Calculated properties

According to r²SCAN+U, LiVF₃ [R3c] has a magnetic polarization J of 0.64 T. At the DFT (r2SCAN) level, Rh₂GeBi [Pmc2₁] shows a mean atoms-in-molecules (AIM) basin volume for Rh of 17.9 Å^3, a mean atoms-in-molecules (AIM) basin volume for Ge of 15.6 Å^3 and a mean atoms-in-molecules (AIM) basin volume for Bi of 21.2 Å^3. At the r²SCAN+U level, FeBO₃ [P6₃/mmc] shows a mn* parallel to the (001) plane of 8.0 m0 and a conduction-band effective mass along c of 36 m0. According to DFT (r2SCAN), CaY₂GaN [P4/mmm] has an average volume per atom of 22 Å³ per atom.